Calculated properties

ilmenite-type MgSiO$_{3}$, Zr$_{\mathrm{Mg}}$, site fraction 1/8 by PET-OMat-S (machine-learned potential) -> substitution energy 4.11 eV
CoRh$_{3}$Ni$_{4}$Cu$_{6}$ [Pm] by BEEF-vdW (remark: doubtful: it includes the strain energy of another functional's geometry) -> alloy formation enthalpy from the R$\bar{3}$m parent compounds Co$_{2}$Ni$_{2}$Cu$_{3}$ and Rh$_{2}$Ni$_{2}$Cu$_{3}$ 3.130 meV per atom
Nb$_{2}$BGe [P6$_{3}$/mmc], Ga$_{\mathrm{Ge}}$, site fraction 1/8 by optPBE-vdW (remark: doubtful) -> substitution energy 0.20 eV
Pd$_{2}$Se$_{3}$, neutral Se$_{\mathrm{Pd}}$ in a sheet, 20-atom cell, Pd-rich growth conditions by r2SCAN -> formation energy E$_{f}$ 2.63 eV